Calculated properties

ωB97M-V/SMD//B3LYP-D4 predicts that the H<sub>2</sub>PO<sub>4</sub>⁻-assisted reaction Si(OH)<sub>2</sub>F-OSi(OH)<sub>3</sub> + H2O (aq, Si-O cleavage, SiO<sub>2</sub> cluster model) (3 additional explicit water molecules, 1 M etchant, associative mechanism) (remark: this method missed its lab check) has a gas-phase electronic energy component of the Gibbs free energy of activation at 25 °C of 103.9 kJ/mol, a continuum solvation component of the Gibbs free energy barrier at 25 °C of -47.6 kJ/mol, a contribution of the zero-point energy change to the free energy of activation at 25 °C of -2.9 kJ/mol, a thermal enthalpy contribution to the Gibbs free energy of activation at 25 °C of -4.9 kJ/mol and an activation entropy term −TΔS‡ at 25 °C of 11.7 kJ/mol. transition-state theory on rev-vdW-DF2//r2SCAN+rVV10 gives the reaction Ru(tmm)(CO)3 → Ru(tmm)(CO)2* + CO (Ru(tmm)(CO)3 = tricarbonyl(trimethylenemethane)ruthenium) at a full inhibitor layer of butanal (bound by butanal → C4H8O*; 0.9 per nm²) on amorphous Si<sub>3</sub>N<sub>4</sub>, surface groups: 4.3 NH<sub>2</sub>/nm² + 4.3 NH/nm² (supercell area 1.16 nm², p<sub>gas</sub> = 10 Pa) (remark: not checked against measurements; its edge-sharing tetrahedra may be unusually reactive; one patch of a glass that a learned potential made; the slab has a lower form; with estimated vibrations) an E<sub>a</sub>,des of the gaseous product at 250 °C (Arrhenius) of 0.24 eV and a log10 of the desorption rate constant of the gaseous product in s⁻¹ at 250 °C of 11.9.